DFT results

At the hybrid DFT (HSE06) level, the (111) surface of L12 YPd3 (9.4 Å film) shows a work function φ of 3.93 eV.

At the hybrid DFT (HSE06) level, the (110) surface of tetragonal Sc4PtIn3 (space group P4/mmm) (11.4 Å film) shows a work function φ of 3.77 eV.

According to DFT (r2SCAN), the (110) surface of cubic ordered Ba0.5Ca0.5Au (space group Fm-3m) (8.0 Å film) has a work function φ of 2.48 eV.

According to DFT (LDA), the (110) surface of cubic TiV2Mo (space group F-43m) (8.6 Å film) has a work function φ of 4.89 eV.